Calculations on Hf4BN3 (Pm-3m) with r²SCAN+SOC yield a computed band gap of 0.0 eV.
Calculations on Al7P4As2Sb (R3m) with GGA-PBEsol yield a lowest optical phonon at the zone centre (negative if imaginary) of 39.58 cm⁻¹, a mean lattice thermal conductivity at 300 K of 24.79 W/(m K), a lattice thermal conductivity across the c axis at 300 K of 31.28 W/(m K) and a mean lattice thermal conductivity at 300 K with a single isotope of each element of 24.91 W/(m K).